Computed values

D022 NbAl3 (space group I4/mmm), Hf substituting for Al (site 1 of 2), 1 in 27 | DFT-PBEsol | average DOS within approximately ±0.4 eV of the Fermi level 0.213 states/eV per atom
Mg2FeO4 (space group Fddd), neutral Mg vacancy, 28-atom cell | MS1 | average DOS within approximately ±0.4 eV of the Fermi level 0.284 states/eV per atom | DOS spin polarization near EF 19.86 % | net spin magnetisation per cell 12.21 Bohr magnetons | maximum site-projected spin moment 3.302 Bohr magnetons
Nb14RuPt (space group Cmmm), neutral Pt-on-Nb antisite (site 2 of 6), 32-atom cell | r2SCAN+SOC | average DOS within approximately ±0.4 eV of the Fermi level 0.795 states/eV per atom
Sr₂Mg₃GaSn₄ (space group P-4m2, no. 115) | DFT (r2SCAN) | average DOS within approximately ±0.4 eV of the Fermi level 0.246 states/eV per atom
V₆RhCo (space group Pm-3, no. 200), neutral Rh-site vacancy (v_Rh), 32-atom supercell | optB86b-vdW | average DOS within approximately ±0.4 eV of the Fermi level 1.174 states/eV per atom
ZrTi3V2Si6 (space group Pm) | AM05 | average DOS within approximately ±0.4 eV of the Fermi level 0.662 states/eV per atom
Sc₂AlIn₃Te₈ (space group C2/m, no. 12) | DFT-PBEsol | average DOS within approximately ±0.4 eV of the Fermi level 0.392 states/eV per atom | ΔH_mix relative to ScIn₂Te₄ (Imma) and ScAl₂Te₄ (Imma) -5.906 meV atom⁻¹
NiAs-type ZrTe | DFT-PBEsol | average DOS within approximately ±0.4 eV of the Fermi level 0.416 states/eV per atom | Voigt–Reuss–Hill shear modulus 66.20 GPa | E_Hill 164.2 GPa | elastic modulus C11 145.5 GPa | elastic modulus C12 65.29 GPa | elastic modulus C13 85.35 GPa
RhIn6 (space group P4/mmm), Zn substituting for In (site 1 of 3), 2.78% Zn | hybrid DFT (HSE06) | average DOS within approximately ±0.4 eV of the Fermi level 0.360 states/eV per atom
BaCu₂Al₃ (space group P6/mmm, no. 191) | SG4 | average DOS within approximately ±0.4 eV of the Fermi level 0.370 states/eV per atom
Ni₂GaS₃ (space group Cc, no. 9), neutral Ga antisite on the Ni site (Ga_Ni) (site 2 of 2), 36-atom supercell | DFT (r2SCAN) | average DOS within approximately ±0.4 eV of the Fermi level 0.706 states/eV per atom
MgCr5Se8 (space group I-4m2) | WC | average DOS within approximately ±0.4 eV of the Fermi level 0.304 states/eV per atom | DOS spin polarization near EF 98.24 % | maximum site-projected spin moment 3.265 Bohr magnetons
D022 WNi₃, neutral W-site vacancy (V_W), 36-atom supercell | DFT (r2SCAN) | average DOS within approximately ±0.4 eV of the Fermi level 0.604 states/eV per atom
Pd4Au2Ag (space group P1), neutral Au vacancy (next to 3 Ag, 1 Au and 8 Pd), 28-atom cell | DFT-PBEsol | average DOS within approximately ±0.4 eV of the Fermi level 1.111 states/eV per atom
MgRuCo2C (space group P4/mmm), neutral Mg vacancy, 30-atom cell | BEEF-vdW | average DOS within approximately ±0.4 eV of the Fermi level 0.967 states/eV per atom | DOS spin polarization near EF -49.88 % | net spin magnetisation per cell 13.07 Bohr magnetons | maximum site-projected spin moment 1.041 Bohr magnetons
MoPd₄ (space group I4/m, no. 87), neutral Mo-site vacancy (V_Mo), 30-atom supercell | DFT (r2SCAN) | average DOS within approximately ±0.4 eV of the Fermi level 0.861 states/eV per atom
WPt₁₂Cu₃ (space group P4/mmm, no. 123), Ni on the Pt site (Ni_Pt) (site 5 of 5), Ni doping level: 8.33% | DFT (r2SCAN) | average DOS within approximately ±0.4 eV of the Fermi level 0.786 states/eV per atom | DOS spin polarization near EF -7.92 % | net spin magnetisation per cell 1.534 Bohr magnetons | maximum site-projected spin moment 0.891 Bohr magnetons
Sc₅CO₅ (space group C2/m, no. 12) | hybrid DFT (HSE06) | average DOS within approximately ±0.4 eV of the Fermi level 0.153 states/eV per atom
Ti₃NiS₆ (space group P-31c, no. 163), Co on the Ni site (Co_Ni), 1 out of 4 | hybrid DFT (HSE06) | average DOS within approximately ±0.4 eV of the Fermi level 0.316 states/eV per atom
Ta2Te3, S substituting for Te (site 1 of 3) in a sheet, 1 in 18 | hybrid DFT (HSE06) | average DOS within approximately ±0.4 eV of the Fermi level 0.193 states/eV per atom
4Hb-TaS₂ (space group P6₃/mmc, no. 194), Te on the S site (Te_S) (site 1 of 2), 1 out of 24 | r2SCAN+D3(BJ) | average DOS within approximately ±0.4 eV of the Fermi level 0.507 states/eV per atom
La3Ir7Cu2 (space group C2/m), neutral Cu-on-La antisite (20-fold site), 36-atom cell | hybrid DFT (HSE06) | average DOS within approximately ±0.4 eV of the Fermi level 0.530 states/eV per atom
Ba₃Ag₂ (space group R-3, no. 148) | DFT (r2SCAN) | average DOS within approximately ±0.4 eV of the Fermi level 0.991 states/eV per atom
TiNbGaC (space group P-6m2, no. 187), neutral Ga-site vacancy (V_Ga) (next to 6 Ga and 6 Ti), 32-atom supercell | optB88-vdW | average DOS within approximately ±0.4 eV of the Fermi level 0.421 states/eV per atom